Simulation summary

- Ru2Al3 in I4/mmm, antisite disorder, long-range order parameter 0.75, where 1 is ordered and 0 random, begun with parallel moments: r2SCAN on PBEsol geometries (remark: this functional tends to overestimate metals' moments; relaxed without spin) N(EF) 0.34 states/(eV atom), energy per atom relative to the perfect crystal 0.192 eV/atom
- the aqueous reaction HCl + Al(OH)2(AsH2)(H2O) → AsH3 + AlCl(OH)2(H2O), undissociated molecules at 1 mol/L in pure water, no explicit solvent: LC-ωPBE-D3(BJ)/SMD//B3LYP-D4 (remark: checked against only a few measurements) free energy of reaction ΔGr (T = 25 °C) -117.4 kJ mol⁻¹
- pristine Ir(111), surface Ir atom (bonded to 9 Ir, and to C and Co of the adsorbate; 0.1 Å above the adsorbate-free surface's top heavy atom) beside intact adsorbed CoCp2, θ = 0.98 nm⁻²: PBEsol ΔSCF on r2SCAN+rVV10 geometries (remark: its lab check passed, but had no case like this; partly dissociated, with a bond stretched by over 18%; may be in another magnetic state) Ir 4f7/2 core-level binding energy (CLBE, Fermi-level reference, aligned to one measured peak) 60.46 eV, XPS chemical shift of Ir 4f7/2 from the substrate component -0.34 eV
- hydroxylated α-Al2O3(0001) slab carrying 15.3 bridging OH groups per square nanometer of surface, C atom (in a molecule with no bond to the surface; bonded to 2 H, C and Ru; one of 2 alike) of intact adsorbed (2,4-dimethylpentadienyl)(ethylcyclopentadienyl)ruthenium, θ = 0.73 nm⁻²: r2SCAN ΔSCF on r2SCAN+rVV10 geometries (remark: not checked against measurements) core-level C 1s binding-energy shift (relative to C bonded to 2 H, C and Ru in gaseous Ru(EtCp)(dmpd)) -1.03 eV, initial-state part of the C 1s shift (relative to C bonded to 2 H, C and Ru in gaseous Ru(EtCp)(dmpd)) -0.25 eV, final-state (screening) part of the C 1s shift (relative to C bonded to 2 H, C and Ru in gaseous Ru(EtCp)(dmpd)) -0.78 eV
- Ta2AlC in P63/mmc, interstitial tin (Sn_i): r²SCAN (remark: not checked against measurements; it pushes an atom of Al off its site) Sn defect formation energy (reference: elemental bulk Sn) 2.86 eV
- diamond cubic Si, carbon–zinc complex (C_i–Zn_Si), N↑ − N↓ equivalent to 0 μB at q = 0 and 1 μB at q = -1, higher-lying local minimum at q = 0: DD-r2SCAN (remark: the same atoms are lower as another defect; such values missed their lab check) Franck–Condon relaxation energy in charge state 0 after a vertical transition from charge state -1 0.06 eV, mean number of phonons emitted (Huang–Rhys factor) on relaxing in charge state 0 from the charge -1 geometry 2.1, effective phonon energy ħΩ in charge state 0, along the 0/-1 configuration coordinate 30 meV, Franck–Condon relaxation energy in charge state -1 after a vertical transition from charge state 0 0.06 eV, mean number of phonons emitted (Huang–Rhys factor) on relaxing in charge state -1 from the charge 0 geometry 2.2, effective phonon energy ħΩ in charge state -1, along the 0/-1 configuration coordinate 29 meV
- amorphous In-Ga-Zn-O (In:Ga:Zn = 2:3:1), Ga atom (bonded to 5 O; 3.96 Å from the defect) at an O vacancy holding one H (charge -1; as H on metal; the missing O was bonded to 2 In, 1 Ga and 1 Zn; nearest metals In at 1.7 Å, Zn at 2.2 Å, Ga at 2.3 Å, In at 3.1 Å and Ga at 3.4 Å): r²SCAN (remark: not checked against measurements; a learned potential made the glass; it may ionize in a larger cell; metals trap two of the electrons, and in HSE06 such forms are almost never as stable as charge +1; without the cell's charged background, about 0.2 eV higher per unit of positive charge; with the core hole its sign may differ) initial-state contribution to the Ga 1s binding energy shift from the average over Ga atoms in the defect-free film -0.35 eV, initial-state chemical shift of the Ga 1s XPS binding energy from the same atom's defect-free value 0.27 eV
- bare AlN(10-10), etch step *Al + *NH2 + HBr(g) → *Al-Br + NH3(g) (HBr turning NH2 into NH3; once the site has reacted with 2 HBr), 0.93 nm² cell: rev-vdW-DF2//r2SCAN+rVV10 (remark: not checked against measurements) reactant adsorption energy (negative if bound) -0.87 eV, reaction energy from separated reactants to separated products 0.70 eV
- monoclinic ZrO2, strontium–germanium complex (Sr_Zr–Ge_Zr), charge -1, spin 1/2, about C1 symmetry, nucleus: O with 1 Ge at 1.85 Å, 1 O at 2.12 Å, 1 Zr at 2.17 Å and 1 Sr at 2.54 Å, 2.12 Å from the atom with the most spin: HSE (remark: this charge is never the stable one) ¹⁷O principal hyperfine coupling constant (smallest in magnitude) 10.6 MHz, ¹⁷O A-tensor eigenvalue of intermediate magnitude 11.9 MHz, ¹⁷O A-tensor eigenvalue of largest magnitude -222 MHz, core-polarization contribution to the ¹⁷O isotropic hyperfine coupling constant 67.1 MHz
- gaseous GaMe(OAc), name: (acetato)(methyl)gallium: G0W0@ωB97X-D3(BJ)//ωB97X-D3(BJ) (remark: not checked against measurements) IE of occupied level 7, numbered from the top with degenerate levels merged 14.0 eV, IE of occupied level 8, numbered from the top with degenerate levels merged 14.1 eV, IE of occupied level 9, numbered from the top with degenerate levels merged 14.2 eV, IE of occupied level 10, numbered from the top with degenerate levels merged 14.7 eV, IE of occupied level 11, numbered from the top with degenerate levels merged 16.2 eV, IE of occupied level 12, numbered from the top with degenerate levels merged 16.5 eV
- densified glassy SiO2, reaction Si-O + NH3 → Si-NH2 + H-O of one molecule with one Si-O bond, for one 1.64 Å Si–O bond chosen for its low-energy transition state, attacked Si coordinated by 4 O, leaving O by 2 Si, Si–O–Si angle 122°: transition-state theory on r2SCAN+rVV10 (remark: not checked against measurements; the glass is a bond-switching model; no tunnelling or back reaction) log10(A/s⁻¹) at 900 °C (ZPE term included in A) 13.2
- Ge(100)-(2×1), with one H on each dimer atom, etch step (*Ge)2(*GeH)Ge(OCH3) + HCl(g) → (*Ge)2GeCl(OCH3) + *GeH2 (HCl breaking the Ge-Ge dimer bond), 1.28 nm² cell: HSE06-D3(BJ)//r2SCAN+rVV10 (remark: r2SCAN+rVV10 missed its lab check on barriers; a proton is already shared or passed in the adsorbed state) activation energy from the adsorbed state 1.65 eV